First-principles data

Calculations on F on O's site next to N on O's site in hexagonal La2O3 (P-3m1) (charge -1, spin 1/2, on the O site with 6 La at a mean 2.73 Å and the O site with 4 La at a mean 2.39 Å, about Cs symmetry, nucleus: La with 7 O at 2.36 to 2.90 Å, with the most spin, mean of 2 alike) with DD-PBE0 on HSE06 geometries (remark: hardly checked against measurements for such a metal; this charge is never the stable one; the defect's images may have set the spin's place; the orbital term is left out, and may be large; the isotropic part lacks core polarization) yield a ¹³⁹La isotropic hyperfine coupling constant of 1.42 MHz and a ¹³⁹La dipolar hyperfine term A_dip (A∥ = A_iso + 2A_dip) of 6.24 MHz.